Compound & Case & Theory & Distance from the C atom to its nearest neighbour, As (charge +1) [Å] & Displacement of the C atom from the lattice site (charge +1) [Å] & Distance from the C atom to its nearest neighbour, As (charge 0) [Å] & Displacement of the C atom from the lattice site (charge 0) [Å] & Distance from the C atom to its nearest neighbour, As (charge -1) [Å] & Displacement of the C atom from the lattice site (charge -1) [Å] \\
\hline
luzonite-type AlGa$_3$As$_4$ & C incorporated on the Al sublattice, chemically ordered alloy & DFT-r2SCAN & 2.10 & 0.02 & 2.14 & 0.01 & 1.98 & 1.06 \\